First-principles data

At the r²SCAN+rVV10 level, the reaction O-H* + HfCp(NMe2)3 → O-Hf(NMe2)3* + CpH (HfCp(NMe2)3 = (cyclopentadienyl)tris(dimethylamido)hafnium) on hydroxylated hexagonal La₂O₃(0001) (10.0 OH/nm²) (1.20 nm² cell) (remark: this method missed its lab check on barriers; a lower path may exist; includes a rearrangement of the surface; other bonds change too; the slab has a lower form; the surface has many forms, and lower ones may exist) shows an activation energy E_a referenced to the adsorbed state of 0.72 eV.

According to optB88-vdW//r²SCAN+rVV10, the reaction MoO2Cl2 → MoO2Cl* + Cl* at a full inhibitor layer of isopropanol (bound by iPrOH → C3H7O* + ½ H2; 5.0 per nm²) on clean TiN(100) (1.78 nm² cell) (remark: not checked against measurements; the top may be a constrained point on the way into the layer) has a transition-state level, with the zero of energy at the separated reactants of 0.00 eV and an E_TS(inhibited) − E_TS(uninhibited), each at its best site of 3.49 eV.

According to transition-state theory on rev-vdW-DF2//r²SCAN+rVV10, tricarbonyl(2,3-dimethylbutadiene)ruthenium adsorbed on (0001) face of beta-Si₃N₄ with a mixed termination of 6.0 Cl and 6.0 NH per square nanometre (1.50 nm² cell, gas at 10 Pa) (remark: not checked against measurements) has a common logarithm of the fraction of sites occupied by the intact molecule at equilibrium at 250 °C, disregarding reactions of -10.8.

According to transition-state theory on optB88-vdW//r²SCAN+rVV10, Mo(CO)6 adsorbed on low-cristobalite SiO₂(101) carrying 4.9 surface-bound NH₂ species per nm² (1.63 nm² cell, gas at 10 Pa) (remark: not checked against measurements; the slab has a lower form; the surface is metastable, as it has a lower form) has a common logarithm of the fraction of sites occupied by the intact molecule at equilibrium at 250 °C, disregarding reactions of -7.6.

According to transition-state theory on r²SCAN+rVV10 (no better than guessing on published processes), the initial uptake of tetrakis(ethylmethylamido)hafnium with no inhibitor on clean Co(0001) vs. amorphous SiO₂ with 4.1 OH/nm² (precursor at 10 Pa) (remark: this method missed its lab check on sticking probabilities; first steps on ideal surfaces, not a film's selectivity; one patch of a glass that a learned potential made; the slab has a lower form; this approach missed its lab check on selectivity; uptake on Co(0001) may be too high; uptake on SiO2 may be too high) has a log10 of the relative uptake rate on Co(0001) versus SiO₂ at 150 °C of 0.0, a log10 of the relative uptake rate on Co(0001) versus SiO₂ at 250 °C of 0.0 and a log10 of the relative uptake rate on Co(0001) versus SiO₂ at 350 °C of 0.0.

According to transition-state theory on HSE06-D3(BJ)//r²SCAN+rVV10, the reaction O-H* + Hf(NO3)4 → O-Hf(NO3)3* + HNO3 on wurtzite CoO(0001) with 5.7 bridging OH per nm² (a model of native cobalt oxide) (1.40 nm² cell, gas at 10 Pa) (remark: r2SCAN+rVV10 missed its lab check on sticking probabilities; a lower path may exist; includes a rearrangement of the surface; the adsorbed molecule has a nearly broken bond; with estimated vibrations) has a log10 k_fwd (k_fwd in s⁻¹, adsorbed reactant) at 250 °C of -2.7.

At the r²SCAN+rVV10 level, the reaction MoCp2H2 → C10H11Mo* + H* (by C-H scission; MoCp2H2 = bis(cyclopentadienyl)dihydridomolybdenum) at a full inhibitor layer of butanethiol (bound by BuSH → C4H9S* + ½ H2; 6.1 per nm²), less one molecule per cell, on bare W(110) (1.48 nm² cell) (remark: an unconfirmed saddle; the inhibitors move aside, over an unknown barrier; the reference layer relaxed to a lower form) shows a reacting C-H distance at the transition state of 1.38 Å, a reacting H-W distance at the transition state of 1.82 Å and a reacting C-W distance at the transition state of 2.33 Å.

At the rev-vdW-DF2//r²SCAN+rVV10 level, the reaction Hf(NMe2)4 → Hf(NMe2)3* + NMe2* (Hf(NMe2)4 = tetrakis(dimethylamido)hafnium) at a full inhibitor layer of p-toluidine (bound by toluidine → C7H8N* + ½ H2; 1.9 per nm²) on Ru (0001), bare (1.57 nm² cell) (remark: not checked against measurements; from a constrained structure, not a true saddle; the inhibitors move aside, over an unknown barrier) shows a transition-state level, with the zero of energy at the separated reactants of 1.21 eV, an activation energy E_a referenced to the adsorbed state of 1.92 eV and an E_TS(inhibited) − E_TS(uninhibited), each at its best site of 3.76 eV.